reaction MoCp2* + O* → Mo(cyclo[CCHCHCHCH])(Cp)* + OH* on Mo(110); harmonic transition-state theory on rev-vdW-DF2 (remark: this method missed its lab check on barriers); log10 of the site-normalized forward rate constant in s⁻¹ at unit coverages, 200 °C -2.0; log10 of the site-normalized forward rate constant in s⁻¹ at unit coverages, 300 °C 0.6; log10 of the site-normalized forward rate constant in s⁻¹ at unit coverages, 400 °C 2.5; log10 k$_{b}$ (s⁻¹ per site, unit coverages) at 300 °C 5.0
fragmentation of Ru(10$\bar{1}$1)-bound SiN(C(CH$_{3}$)(NCH$_{3}$))(CH$_{3}$) into adsorbed atomic silicon and adsorbed N,N'-dimethylacetamidinate (Me-amd), Me-amd: N,N'-dimethylacetamidinate; harmonic transition-state theory on RPBE//rev-vdW-DF2; log₁₀ of the forward rate constant k$_{f}$ (s⁻¹) at 200 °C 9.3; log₁₀ of the forward rate constant k$_{f}$ (s⁻¹) at 300 °C 10.1; log₁₀ of the forward rate constant k$_{f}$ (s⁻¹) at 400 °C 10.7; log10 k$_{b}$ (s⁻¹ per site, unit coverages) at 300 °C 6.5